Calculated properties

Calculations on Ga₂AlIn₂Sb₅ (space group R3m) with HISS yield a calculated lowest direct bandgap of 0.845 eV.
Calculations on SnGeSe4 (space group C2/m) (+1.5% biaxial strain in the (100) plane) with HSE06+D3(BJ) yield a calculated lowest direct bandgap of 0.933 eV.
Calculations on BaSI (space group Immm) with evGW0@PBEsol yield a calculated lowest direct bandgap of 4.269 eV.
With PBEsol, we obtain for Na₂ZnSiSe₄ (space group I4̄) a calculated lowest direct bandgap of 2.140 eV.
With LDA, we obtain for FrNa2AsS4 (space group I-42m) a calculated lowest direct bandgap of 1.920 eV.
With HSE06+D3(BJ), we obtain for HfZrSnSe₆ (space group P312) (-0.5% (0001) biaxial strain) a calculated lowest direct bandgap of 0.632 eV, an average of the two in-plane principal stresses (tension taken as positive) of -0.753 GPa and a total energy per atom referenced to zero strain of 0.629 meV atom⁻¹.
With LAK, we obtain for YScIn2N4 (space group Pmm2) (-1% uniaxial strain along [001]) a calculated lowest direct bandgap of 2.416 eV.
Calculations on montroydite (mercuric oxide) (space group Pnma) (-1% (001) biaxial strain) with HISS yield a calculated lowest direct bandgap of 3.742 eV.